Simulation summary

Ca2MgB3C3Bi (R3), temperature: 300 / Boltzmann equation in PET-MAD, on a structure that the potential relaxed and DFT didn't / mean relative phonon linewidth at 300 K (BTE, machine-learning potential) 17.39 %
ZnBaBr4 (No. 14), temperature: 300 / Boltzmann equation in PET-MAD, on a structure that the potential relaxed and DFT didn't / mean relative phonon linewidth at 300 K (BTE, machine-learning potential) 8.77 %
CuReO4 (P3121), temperature: 300 / Boltzmann equation in PET-MAD, on a structure that the potential relaxed and DFT didn't / mean relative phonon linewidth at 300 K (BTE, machine-learning potential) 40.81 %
MgV2O10P2 (No. 14), temperature: 300 / Boltzmann equation in PET-OMat, on a structure that the potential relaxed and DFT didn't / mean relative phonon linewidth at 300 K (BTE, machine-learning potential) 1.99 % / fractional contribution of the wave-like channel to κph at T = 300 K from the BTE using a machine-learning potential (MLP) 14.03 % / four-phonon scattering fraction for heat-carrying phonons at 300 K (BTE, MLIP) 9.4 % / mean free path above which phonons carry half of the heat at 300 K (Boltzmann transport, machine-learned potential) 16.1 nm
W3BaNaRb3O12 (No. 206), temperature: 300 / Boltzmann equation in PET-MAD, on a structure that the potential relaxed and DFT didn't / mean relative phonon linewidth at 300 K (BTE, machine-learning potential) 8.80 %
VCuRb2O4 (No. 12), temperature: 300 / Boltzmann equation in PET-MAD, on a structure that the potential relaxed and DFT didn't / mean relative phonon linewidth at 300 K (BTE, machine-learning potential) 18.90 %
CdYAgCs2Te4 (No. 62), temperature: 300 / Boltzmann equation in PET-MAD, on a structure that the potential relaxed and DFT didn't / mean relative phonon linewidth at 300 K (BTE, machine-learning potential) 16.20 %
Cd2SbI (No. 122), temperature: 300 / Boltzmann equation in PET-OMAD, on a structure that the potential relaxed and DFT didn't / mean relative phonon linewidth at 300 K (BTE, machine-learning potential) 8.70 %
PbNa4Ge3 (No. 218), temperature: 300 / Boltzmann equation in PET-MAD, on a structure that the potential relaxed and DFT didn't / mean relative phonon linewidth at 300 K (BTE, machine-learning potential) 9.31 %
MgNaKBr2Cl2 (No. 62), temperature: 300 / Boltzmann equation in PET-MAD, on a structure that the potential relaxed and DFT didn't / mean relative phonon linewidth at 300 K (BTE, machine-learning potential) 9.08 %
Ba2CsI5 (No. 63), temperature: 300 / Boltzmann equation in PET-MAD, on a structure that the potential relaxed and DFT didn't / mean relative phonon linewidth at 300 K (BTE, machine-learning potential) 7.04 %
potassium disilicate (K2Si2O5) (No. 148), temperature: 300 / Boltzmann equation in PET-MAD, on a structure that the potential relaxed and DFT didn't / mean relative phonon linewidth at 300 K (BTE, machine-learning potential) 10.15 %
MoAlO3 (No. 194), temperature: 300, grain: 20 / Boltzmann equation in PET-OMat, on a structure that the potential relaxed and DFT didn't / mean relative phonon linewidth at 300 K (BTE, machine-learning potential) 0.53 % / fractional contribution of the wave-like channel to κph at T = 300 K from the BTE using a machine-learning potential (MLP) 0.33 % / four-phonon scattering fraction for heat-carrying phonons at 300 K (BTE, MLIP) 2.0 % / mean free path above which phonons carry half of the heat at 300 K (Boltzmann transport, machine-learned potential) 119.1 nm
VCs4Se4 (No. 218), temperature: 300 / Boltzmann equation in PET-OMat, on a structure that the potential relaxed and DFT didn't / mean relative phonon linewidth at 300 K (BTE, machine-learning potential) 6.74 % / fractional contribution of the wave-like channel to κph at T = 300 K from the BTE using a machine-learning potential (MLP) 38.50 % / four-phonon scattering fraction for heat-carrying phonons at 300 K (BTE, MLIP) 14.5 % / mean free path above which phonons carry half of the heat at 300 K (Boltzmann transport, machine-learned potential) 12.7 nm
CdGe8Se2 (No. 164), temperature: 300 / Boltzmann equation in PET-MAD, on a structure that the potential relaxed and DFT didn't / mean relative phonon linewidth at 300 K (BTE, machine-learning potential) 2.10 % / fractional contribution of the wave-like channel to κph at T = 300 K from the BTE using a machine-learning potential (MLP) 3.04 % / four-phonon scattering fraction for heat-carrying phonons at 300 K (BTE, MLIP) 12.8 % / mean free path above which phonons carry half of the heat at 300 K (Boltzmann transport, machine-learned potential) 34.5 nm
VCu2NaO4 (No. 31), temperature: 300 / Boltzmann equation in PET-MAD, on a structure that the potential relaxed and DFT didn't / mean relative phonon linewidth at 300 K (BTE, machine-learning potential) 13.56 %
Cs2RbBiTe3 (P213), temperature: 300 / Boltzmann equation in PET-MAD, on a structure that the potential relaxed and DFT didn't / mean relative phonon linewidth at 300 K (BTE, machine-learning potential) 9.59 %
Tl2AgVO4 (C2/c), temperature: 300 / Boltzmann equation in PET-MAD, on a structure that the potential relaxed and DFT didn't / mean relative phonon linewidth at 300 K (BTE, machine-learning potential) 11.15 %
Rb2As3 (No. 70), temperature: 300 / Boltzmann equation in PET-MAD, on a structure that the potential relaxed and DFT didn't / mean relative phonon linewidth at 300 K (BTE, machine-learning potential) 25.59 %
zinc arsenide (Zn3As2) (No. 142), temperature: 300 / Boltzmann equation in PET-MAD, on a structure that the potential relaxed and DFT didn't / mean relative phonon linewidth at 300 K (BTE, machine-learning potential) 19.08 %
GaGe2Si4As (No. 12), temperature: 300 / Boltzmann equation in PET-MAD, on a structure that the potential relaxed and DFT didn't / mean relative phonon linewidth at 300 K (BTE, machine-learning potential) 0.42 % / fractional contribution of the wave-like channel to κph at T = 300 K from the BTE using a machine-learning potential (MLP) 0.64 % / four-phonon scattering fraction for heat-carrying phonons at 300 K (BTE, MLIP) 7.3 % / mean free path above which phonons carry half of the heat at 300 K (Boltzmann transport, machine-learned potential) 413.1 nm
CsGeBi (Imm2), temperature: 300 / Boltzmann equation in PET-MAD, on a structure that the potential relaxed and DFT didn't / mean relative phonon linewidth at 300 K (BTE, machine-learning potential) 8.72 %
AuAg3Te2 (No. 214), temperature: 300 / Boltzmann equation in PET-MAD, on a structure that the potential relaxed and DFT didn't / mean relative phonon linewidth at 300 K (BTE, machine-learning potential) 34.00 %
LaInSe2 (R-3m), temperature: 300 / Boltzmann equation in PET-MAD, on a structure that the potential relaxed and DFT didn't / mean relative phonon linewidth at 300 K (BTE, machine-learning potential) 14.66 %